Calculated properties

r²SCAN predicts that orthorhombic Pt2GeSn [Pmmn] has a cell parameter a of 3.984 Å, a b lattice parameter of 5.430 Å, a lattice parameter c of 6.899 Å, a calculated density of 12.94 g/cm^3, an average nearest-neighbor distance of 2.606 Å and a shortest interatomic distance of 2.559 Å.
r2SCAN+D3(BJ) gives WMoSSe3 [P-6m2] a cell parameter a of 3.263 Å and a lattice parameter c of 25.79 Å.